{"formula": "pyrite-type CdSe2", "case": "under biaxial strain of +2% in the (001) plane", "xc": "PET-OMat-S (machine-learned potential)", "total energy per atom referenced to zero strain [meV/atom]": 3.384, "mean in-plane stress σ∥ (positive = tensile) [GPa]": 0.987}
{"formula": "BaMnO3", "sg": "#160", "case": "under biaxial strain of +3% in the (0001) plane", "xc": "optB88-vdW", "remark": "doubtful", "direction-averaged hole mass mh (harmonic mean) [m_0]": 3.495}
{"formula": "SnGeSi4", "sg": "#2", "case": "ε_[010] = -1.5%, uniaxial", "xc": "DFT (PBEsol)", "longest Ge bond length in the first coordination shell [angstrom]": 2.631, "mean strain normal to the load axis [%]": 0.344}
{"formula": "Ti3CoPd2Ge3", "sg": "#38", "case": "ε_[001] = +2%, uniaxial", "xc": "optB88-vdW", "DOS near EF (about ±0.2 eV) [states/eV per atom]": 0.760, "total energy per atom referenced to zero strain [meV/atom]": 1.930, "axial stress under uniaxial loading (tensile positive) [GPa]": 2.188}
{"formula": "MoS2", "case": "two-dimensional crystal, +1% equibiaxial in-plane strain", "xc": "LAK", "total energy per atom referenced to zero strain [meV/atom]": 3.038, "average in-plane stress (tensile positive) [N/m]": 1.569}
{"formula": "Ba2CoMoO6", "sg": "#225", "case": "pressure: 5 GPa", "xc": "vdW-DF2", "net spin moment [μ_B/atom]": 0.30}
{"formula": "Ga4Al4N5P3", "sg": "Pm", "case": "-1.5% uniaxial strain along [001]", "xc": "MACE-MPA-0 (machine-learned potential)", "atomic volume [Å³/atom]": 14.2}
{"formula": "ScInSi2O7", "sg": "C2", "case": "-1% biaxial strain in the (010) plane", "xc": "SevenNet-l3i5 (machine-learned potential)", "total energy per atom referenced to zero strain [meV/atom]": 1.795, "mean in-plane stress σ∥ (positive = tensile) [GPa]": -2.383}
{"formula": "BaSrZr2O6", "sg": "#225", "case": "under biaxial strain of -0.8% in the (001) plane", "xc": "DFT-LDA", "effective mass of electrons [m_0]": 0.47}
{"formula": "CrTiHfN3", "sg": "#107", "xc": "DFT (PBE)", "DOS near EF (about ±0.2 eV) [states/eV per atom]": 0.353, "spin polarization around the Fermi energy [%]": -11.74, "max. atomic spin moment ms [μ_B]": 2.073}
{"formula": "SnSi2Ge3", "sg": "#119", "xc": "DFT-LDA", "atomic volume [Å³/atom]": 23.3}
{"formula": "LaY2N3", "sg": "P-3m1", "xc": "MS2", "direction-averaged hole mass mh (harmonic mean) [m_0]": 0.448}
{"formula": "WCr3O12", "sg": "#6", "xc": "rVV10", "atomic volume [Å³/atom]": 12.2}
{"formula": "LiCuBi2S6", "sg": "#146", "case": "under biaxial strain of -1.2% in the (0001) plane", "xc": "revPBE", "DOS near EF (about ±0.2 eV) [states/eV per atom]": 0.688}
{"formula": "Sc5InN6", "sg": "#65", "case": "under biaxial strain of -1% in the (001) plane", "xc": "DFT (PBEsol)", "longest Sc bond length in the first coordination shell [angstrom]": 2.263, "relative change in the (001) interplanar spacing [%]": 0.618}
{"formula": "TaW2MoN4", "sg": "P3m1", "xc": "DFT (r2SCAN)", "DOS near EF (about ±0.2 eV) [states/eV per atom]": 0.683}
{"formula": "MgCdZn2O4", "sg": "#1", "xc": "TPSS", "remark": "doubtful: it includes the strain energy of another functional's geometry", "energy difference ΔE with respect to the Pm ordered configuration [meV/atom]": -1.160}
{"formula": "MoWB2", "sg": "#109", "xc": "DFT (PBE)", "density [g cm⁻³]": 11.97, "mean nearest-neighbour distance [angstrom]": 2.104, "cell length a [angstrom]": 3.134, "cell parameter along the c axis [angstrom]": 17.02, "average distance from the W site to its 6 nearest neighbors [angstrom]": 2.329}
{"formula": "CsMgCrF6", "sg": "#74", "xc": "DFT (r2SCAN)", "net spin moment [μ_B/atom]": 0.33}
{"formula": "RuNiBi2", "sg": "#164", "xc": "DFT (r2SCAN)", "theoretical energy band gap [eV]": 0.00}
{"formula": "Ni3Au3Sn2", "sg": "#6", "xc": "DFT (PBE)", "average distance from the Au site to its 12 nearest neighbors [angstrom]": 2.892}
{"formula": "InCuF2Cl2", "sg": "#99", "xc": "vdW-DF-cx", "DOS near EF (about ±0.2 eV) [states/eV per atom]": 0.211}
{"formula": "Au3SbBi2", "sg": "#156", "xc": "DFT (PBEsol)", "DOS near EF (about ±0.2 eV) [states/eV per atom]": 0.575}
{"formula": "LaY", "sg": "#156", "xc": "DFT (r2SCAN)", "atomic volume [Å³/atom]": 35.2}